* P-3m1 MgBr2(0001) on P42/mnm SnO2(100): r2SCAN+rVV10 with HSE06 band edges valence offset (film less substrate) 1.17 eV, conduction offset (film less substrate) 3.78 eV
* KAlF4(001) (P4/mbm)/BiVO4(010) (C2/c): r2SCAN+rVV10 with HSE06 band edges valence offset (film less substrate) -0.859 eV, conduction offset (film less substrate) 5.70 eV
* I41/amd ZrSiO4(110) on Pm-3m SrZrO3(100): r2SCAN+rVV10 with HSE06 band edges valence offset (film less substrate) -1.24 eV, conduction offset (film less substrate) 0.399 eV
* Zr3AlN(010) (Cmcm) on top of ZnS(110) (F-43m): r2SCAN+rVV10 shortest distance across 2.60 Å, interface dipole -0.483 eV
* PtSn(10-10) (P63/mmc) on top of MgO(100) (Fm-3m): r2SCAN+rVV10 (remark: this method failed a lab check: work of separation) work of separation 0.496 J/m²
* interface between TiSi3 and amorphous HfO2: r²SCAN (remark: a learned potential made the glass; this method failed a lab check: effective work function on HfO₂) effective work function 3.82 eV
* HfNbS (space group Pnma), partner: Al(001), face: (0 1 0): r²SCAN work of adhesion to Al(001) by r2SCAN 2.04 J/m², wetting ratio with Al(001) by r2SCAN 0.95, energy of the interface with Al(001) by r2SCAN 0.76 J/m²
* Mn3Fe3Co2Ni4 (space group P4/mmm): r²SCAN net moment 2.3 μB per atom
* interface between Ag and amorphous HfSiO4: r2SCAN with HSE06 band edges (remark: a learned potential made the glass; doubtful) hole barrier 4.61 eV
* Fm-3m RbF(100) on Cmcm BaZnOS(010): r2SCAN+rVV10 with HSE06 band edges valence offset (film less substrate) -3.35 eV, conduction offset (film less substrate) 1.01 eV
* In2Se3-tet/TeO2 heterobilayer: r2SCAN+rVV10 binding energy 13.1 meV/Å², spacing 3.16 Å, interface dipole 0.0237 eV
* InGaTeO6 (space group P321): r2SCAN+rVV10 computed band gap 2.0 eV
* Ca4Bi2O9 (space group P-3c1), start: HSE06: G0W0 from HSE06 with spin-orbit coupling computed band gap 4.1 eV
* Fm-3m Ag(111) on R-3m LiCoO2(0001): r2SCAN+rVV10 (remark: this method failed a lab check: work of separation) work of separation 0.762 J/m²
* Fm-3m KCl(100) on Pmn21 Cu2ZnSiS4(110), fit 2: r2SCAN+rVV10 work of separation 0.256 J/m², shortest distance across 2.39 Å, interface dipole -1.21 eV
* ZnSiN2(010) (Pna21)/GeAsSe(001) (Pnna), coincidence cell 2: r2SCAN+rVV10 with HSE06 band edges valence offset (film less substrate) -0.233 eV, conduction offset (film less substrate) 2.37 eV
* Al(100) (Fm-3m) deposited on BaGeF6(10-10) (R-3m), coincidence cell 4: r2SCAN+rVV10 with HSE06 band edges (remark: this method failed a lab check: a barrier's change between two metals on one substrate) electron barrier 1.64 eV, hole barrier 6.91 eV
* PdCoO2(01-15) (R-3m) on top of TiSi2(010) (Fddd): r2SCAN+rVV10 work of separation 3.54 J/m², shortest distance across 1.70 Å, contact potential -0.0523 eV
* Co2Si(001) (Pnma) on top of SiC(110) (F-43m): r2SCAN+rVV10 (remark: this method failed a lab check: work of separation) work of separation 3.44 J/m²
* InAs(110)/RhGe interface: r²SCAN interface energy 0.661 J/m²
* cementite-type Pd3P: r²SCAN net moment 0.0 μB per atom
* InAs(110) (F-43m)/BiInO3(010) (Pna21): r2SCAN+rVV10 with HSE06 band edges valence offset (film less substrate) 1.78 eV, conduction offset (film less substrate) -1.77 eV
* ZnGaAlTiN4 (space group Pc): r²SCAN bulk modulus 187 GPa
* strontium tetrafluoroborate (space group P-4n2): r²SCAN energy of formation -3.4 eV per atom [measured: Sr(BF4)2 (phase not stated): formation enthalpy = -921 kcal/mol (298 K)]
* TiTe2(0001) (P-3m1) deposited on Mg3Sb2(0001) (P-3m1): r2SCAN+rVV10 with HSE06 band edges (remark: this method failed a lab check: a barrier's change between two metals on one substrate) electron barrier 0.728 eV, hole barrier -0.211 eV
* Ti3AlN(110) (Pm-3m) on top of GaF3(10-14) (R-3c): r2SCAN+rVV10 shortest distance across 1.95 Å, interface dipole -3.50 eV
* Ca2PbHfO6 (space group P21/c): GGA-PBEsol shear modulus 73 GPa, Young's modulus 189 GPa
* F-43m GaSb(110) on I-42d CuInTe2(110): r2SCAN+rVV10 with HSE06 band edges valence offset (film less substrate) 0.360 eV, conduction offset (film less substrate) 0.143 eV
* LaB6(111) (Pm-3m) on top of NiSb(10-10) (P63/mmc): r2SCAN+rVV10 work of separation 0.860 J/m², shortest distance across 2.31 Å, contact potential -0.896 eV
* Fe(110)/N-ended TaN(11−21) (ε-TaN structure): r2SCAN+rVV10 work of separation 3.38 J/m², work of adhesion (at most twice the metal's surface energy) 3.38 J/m², contact angle 79.1 degrees, spacing 1.43 Å
* SrMg(110) (Pm-3m) on top of ZnS(110) (F-43m): r2SCAN+rVV10 (remark: this method failed a lab check: work of separation) work of separation 1.17 J/m²
* Ta2AlC(0001) (P63/mmc) on top of GaN(10-10) (P63mc): r2SCAN+rVV10 shortest distance across 2.07 Å, interface dipole 0.723 eV